DFT results

Calculations on the (10-10) surface plane of trigonal Fe4Co (P-3m1, #164) (4.2 Å film) with DFT-r2SCAN yield a magnetic moment of 2.74 μB/atom.
With WC, we obtain for orthorhombic VNbO4 (Pbcn, #60) a magnetic moment of 0.33 μB/atom.